DFT results

At the DFT (PBEsol) level, ordered Si0.5Ge0.5O2 (No. 1) (at 6 gigapascals) shows a V/N of 11.3 Å3/atom.
According to GFN1-xTB (tight binding), In2GaAlP4 (No. 156) has a V/N of 23.9 Å3/atom.
At the SCAN+rVV10 level, Pd3PtS8 (No. 164) shows a V/N of 18.4 Å3/atom.
At the HSE06 hybrid DFT level, ordered MgS0.25Te0.75 (No. 160) shows a V/N of 30.7 Å3/atom.
At the r2SCAN meta-GGA level, BAl3Sb4 (No. 160) (at 0.5 gigapascals) shows a V/N of 26.5 Å3/atom.
According to DFT (PBEsol), Ti2PtPdGa2 (No. 187) (at 8 gigapascals) has a V/N of 14.2 Å3/atom.
According to r2SCAN+SOC, LuIn3C6N12 (No. 146) has a V/N of 14.4 Å3/atom.
At the Stillinger-Weber (force field) level, CdHg4Zn3S8 (P3m1) shows a V/N of 22.9 Å3/atom.